DFT results

Formula & Case & Theory & Largest ∠O–Mo–O [°] \\
\hline
gaseous MoO2Cl(OH)⁻ & doublet, anion of: chloro(hydroxo)dioxomolybdenum & ωB97X-D3(BJ) & 116 \\